First-principles data

When InRhCa (Pnma, orthorhombic) (r²SCAN meta-GGA geometry, axes labelled c, a, b from longest to shortest) is calculated with r2SCAN with spin–orbit coupling, the a-axis ρ₀λ figure of merit in the constant-mean-free-path approximation is 17.6 ×10⁻¹⁶ Ω m², the (ρ₀λ)_b, constant mean free path is 12.9 ×10⁻¹⁶ Ω m², the (ρ₀λ)_c, constant mean free path is 16.9 ×10⁻¹⁶ Ω m² and the ρ·λ (constant-MFP model, with ρ taken as 3/Tr σ) is 15.5 ×10⁻¹⁶ Ω m².

We ran LAK on BaGe3 (P63/mmc) (r2SCAN structure) and found that its a-axis ρ₀λ figure of merit in the constant-mean-free-path approximation is 43.6 ×10⁻¹⁶ Ω m², its (ρ₀λ)_c, constant mean free path is 8.17 ×10⁻¹⁶ Ω m² and its ρ·λ (constant-MFP model, with ρ taken as 3/Tr σ) is 17.8 ×10⁻¹⁶ Ω m².